First-principles data

## LuBiO$_3$ (space group #161)
HSE06 results
computed minimum vertical gap between the valence and conduction bands: 4.44 eV

## Ba$_2$Sr$_2$As$_2$Te (space group #194)
r²SCAN+rVV10 results
V/N: 38.5 Å³/atom